Compound & Space group & Functional & Calculated density [g/cc] & ΔE vs. competing phases [meV atom⁻¹] & Cohesive energy per atom [eV per atom] \\
\hline
triclinic PbMgB$_2$O$_5$ & P-1, triclinic & DFT-r2SCAN & 5.32 & 58 & 5.86 \\